Calculated properties

## thermal ALD of molybdenum films on Mo(110) from MoI₄, with NH₃ as the second reactant, doses: 10 Pa for 2 s then 100 Pa for 10 s, with 5 s purges
a mean-field microkinetic model on r²SCAN+rVV10//rev-vdW-DF2 (worse than guessing on published processes) results
remark: this model missed its lab check; no growth of Mo, with solid MoN favoured; that may be false, as this functional puts deposition too far uphill
net Mo deposition per ALD cycle at 100 °C: 0.00 atoms/nm²
net Mo deposition per ALD cycle at 200 °C: 0.00 atoms/nm²